* yttrium bismuth iodide (YBiI6) (R3, #146): DFT-LDA (remark: without LO-TO splitting) top zone-centre optical mode 178 1/cm
* SnSi2Ge3 (Imm2, #44): PET-OMat-S+D3(BJ) (machine-learned potential) (remark: without LO-TO splitting) top zone-centre optical mode 398 1/cm
* intermetallic AgCu (P3m1, #156): PET-OMat-S (machine-learned potential) (remark: without LO-TO splitting) top zone-centre optical mode 221 1/cm
* intermetallic MgLaAuAl (F-43m, #216): revPBE (remark: without LO-TO splitting) top zone-centre optical mode 224 1/cm
* titanium tin platinum selenide (TiSnPtSe6) (Cm, #8): PET-OMat-S+D3(BJ) (machine-learned potential) (remark: without LO-TO splitting) top zone-centre optical mode 321 1/cm
* Pd2Ni5 (C2/m): PET-OMat-S (machine-learned potential) (remark: without LO-TO splitting) top zone-centre optical mode 247 1/cm
* iridium palladium germanide (IrPdGe) (P4/nmm, #129): PET-MAD-S 1.6 (machine-learned potential) (remark: without LO-TO splitting) top zone-centre optical mode 297 1/cm
* titanium tin sulfide (TiSnS4) (Imma, #74): GGA-PBEsol (remark: without LO-TO splitting) top zone-centre optical mode 355 1/cm
* intermetallic Li4Mg2AuGa (R3m, #160): GGA-PBE (remark: without LO-TO splitting) top zone-centre optical mode 353 1/cm
* Ni3Ga4 (C2/m): GGA-PBEsol (remark: without LO-TO splitting) top zone-centre optical mode 288 1/cm
* W2GeSi3 (Amm2, #38): PET-OMAD-S (machine-learned potential) (remark: without LO-TO splitting) top zone-centre optical mode 403 1/cm
* intermetallic PtNi6 (C2/m, #12): MACE-MPA-0 (machine-learned potential) (remark: without LO-TO splitting) top zone-centre optical mode 256 1/cm
* hafnium tungsten oxide (HfWO4) (Cmmm, #65): GGA-PBE (remark: without LO-TO splitting) top zone-centre optical mode 743 1/cm
* divanadium nitride (V2N) (I4_1/amd, #141): PET-MAD-S 1.6 (machine-learned potential) (remark: without LO-TO splitting) top zone-centre optical mode 727 1/cm
* Sc2InAl3N6 (P31m): PET-OMat-S+D3(BJ) (machine-learned potential) (remark: without LO-TO splitting) top zone-centre optical mode 705 1/cm
* tungsten titanium oxide (WTiO4) (I-4m2, #119): GGA-PBE (remark: without LO-TO splitting) top zone-centre optical mode 621 1/cm
* TiCoNiAl (P4mm): GGA-PBE (remark: without LO-TO splitting) top zone-centre optical mode 368 1/cm
* Sc2TiSiO7 (Cm): SevenNet-0+D3(BJ) (machine-learned potential) (remark: without LO-TO splitting) top zone-centre optical mode 966 1/cm
* intermetallic Ni2Cu2Al3 (C2/m, #12): MACE-MPA-0 (machine-learned potential) (remark: without LO-TO splitting) top zone-centre optical mode 374 1/cm
* MoSeTe (R3m, #160): PET-OMAD-S+D3(BJ) (machine-learned potential) (remark: without LO-TO splitting) top zone-centre optical mode 326 1/cm
* W2NbCN2 (P-6m2, #187): DFT-LDA (remark: without LO-TO splitting) top zone-centre optical mode 712 1/cm
* InGaAlP3 (Imm2): r²SCAN (remark: without LO-TO splitting) top zone-centre optical mode 434 1/cm
* FeTeS (Pmn2_1, #31): MACE-MPA-0 (machine-learned potential) (remark: doubtful: it relaxed to a cell whose proportions differ from the given one's by over 8%; without LO-TO splitting) top zone-centre optical mode 278 1/cm
* AlGaAsSb (P3m1, #156): PET-OMat-S (machine-learned potential) (remark: without LO-TO splitting) top zone-centre optical mode 312 1/cm